iron indium silicide Fe₆InSi (P4/mmm) by PET-OMat-S (machine-learned potential) → enthalpy of formation 0.0 eV/atom
lanthanum aluminum carbide La₃AlC (Pm-3m) by r2SCAN → mean atomic volume 28 A^3/atom
CdPbP2 (I-42d) by r2SCAN → mean atomic volume 27 A^3/atom
cobalt aluminum silicide CoAlSi (F-43m) by PBEsol → min. optical phonon freq. at Γ (imag. as negative) 294.4 cm⁻¹, EPC constant λ 0.629, mean free path of electrons at 300 K 5.188 nm
intermetallic Ti₂PdAg (P4/mmm) by MACE-MPA-0 (machine-learned potential) (remark: without LO-TO splitting) → highest-frequency Γ mode without LO–TO splitting 226 cm⁻¹
barium strontium bismuth oxide BaSr₃Bi₂O (Immm) by PBEsol+D3 → polycrystalline transverse sound velocity 1.962 km s⁻¹, elastic Debye temperature θ_D 205.0 K
intermetallic TiPdAu₂ (Pmmn) by mBEEF → average DOS within approximately ±0.2 eV of the Fermi level 0.566 states/eV per atom
GaAl₂BN₄ (Pm) by HSE06 (remark: without LO-TO splitting) → highest-frequency Γ mode without LO–TO splitting 920 cm⁻¹
Tl₃TeI (C2/m) by HSE06 → calculated energy gap 0.9 eV
Ga3AlPBiAs2 (Pm) by r2SCAN → mean atomic volume 24 A^3/atom
CdInGaSe₂Te₂ (C2), uniaxial strain ε = +2.4% along [001] by r2SCAN → mean atomic volume 32 A^3/atom
indium gallium arsenide InGa₂As₃ (Pmm2) by PBEsol → mean atomic volume 24 A^3/atom
chalcopyrite ZnGeP₂ (I-42d), under biaxial strain of -0.5% in the (001) plane by HSE06 → calculated smallest direct gap 2.130 eV [experiment: unstrained ZnGeP2 (I-42d): smallest direct gap = 2.39 eV (300 K, reflectance spectra)]
HgMg₃SeTe₃ (P3m1) by PBEsol → calculated energy gap 0.6 eV
intermetallic MgNi₂Al (P4/mmm) by MACE-MPA-0 (machine-learned potential) → min. optical phonon freq. at Γ (imag. as negative) 142.8 cm⁻¹
strontium rhodium antimonide SrRhSb (P6₃/mmc) by PET-OMAD-S (machine-learned potential) → enthalpy of formation -0.7 eV/atom
TaCrSiC₃ (P3m1), lattice fixed to that of TaMoSiC₃ by HSE06 → average DOS within approximately ±0.2 eV of the Fermi level 0.250 states/eV per atom, DOS spin polarization near E_F -49.55 %, max. atomic spin moment m_s 2.397 μB
TiGeO₄ (I4₁/a) by LDA → mean atomic volume 9 A^3/atom
Sr₂NCl (R-3m) by LAK (remark: doubtful: it includes the strain energy of another functional's geometry) → enthalpy of formation -1.7 eV/atom
CsAlSbH (R3m) by AK13 → average ε_∞ 5.369, directionally averaged long-wavelength refractive index 2.317
Ba₅RaAs₃I₃ (Cm) by HSE06 → enthalpy of formation -1.7 eV/atom
BaSBr (Immm) by r2SCAN → enthalpy of formation -2.2 eV/atom
lithium calcium nitride LiCaN (P4₂/mmc) by r2SCAN → electron band mass 0.30 m_0
NiCuAg3 (Cm) by r2SCAN → density 10.06 g cm⁻³, ⟨d_NN⟩ 2.677 Å, unit cell dimension a 8.677 Å, unit cell dimension b 3.873 Å, unit-cell edge length c 6.082 Å, β (conventional cell) 134.0 degrees
rubidium gold sulfide RbAu₃S₂ (P-3m1) by PBEsol+D3(BJ) (remark: doubtful) → electron band mass 0.34 m_0
yttrium carbide Y₅C (R-3m), lattice fixed to that of La₅C by r²SCAN+SOC → average DOS within approximately ±0.2 eV of the Fermi level 1.312 states/eV per atom
intermetallic AgTaWMo (Pm) by rev-vdW-DF2 (remark: doubtful: it includes the strain energy of another functional's geometry) → enthalpy of formation 0.3 eV/atom
Ga₄NP₃ (Pmm2) by HSEsol → min. optical phonon freq. at Γ (imag. as negative) 95.85 cm⁻¹
intermetallic CrCoNi₂ (P4/mmm) by r2SCAN → net magnetization 1.0 μB/atom
TiP₂O₆F₂ (P-3) by HSE06+D3 → unit cell dimension a 5.131 Å, density 2.823 g cm⁻³, ⟨d_NN⟩ 1.548 Å
LaAlGe (I41md) by HSE06 → average DOS within approximately ±0.2 eV of the Fermi level 0.117 states/eV per atom
Fr2MnI4Cl2 (I4/mmm) by PBEsol → Voigt–Reuss–Hill shear modulus 5.77 GPa, Hill Young's modulus E_H 14.85 GPa, frequency of the highest optical mode at Γ in the computed cell 345.5 cm⁻¹, max. atomic spin moment m_s 3.084 μB, ν_VRH 0.287, longitudinal acoustic velocity (polycrystalline average) 1.907 km s⁻¹